{"formula": "rhombohedral ZnHg6SeTe6", "sg": "R3m", "case": "under uniaxial strain of +2% in the [0001] direction", "xc": "optB88-vdW", "calculated bandgap [eV]": 0.00}
{"formula": "rhombohedral Cu2IrReN6", "sg": "R-3", "case": "at 16 gigapascals", "xc": "GGA-PBEsol", "calculated bandgap [eV]": 0.00}
{"formula": "Ga2BAs3", "sg": "Imm2", "case": "-3% biaxial strain in the (010) plane", "xc": "HSE06@PBE", "calculated bandgap [eV]": 0.79}
{"formula": "hexagonal TiHfN2", "sg": "P-6m2", "case": "uniaxially strained by +2% along [1-100], zero transverse strain", "xc": "GGA-PBEsol", "calculated bandgap [eV]": 0.00}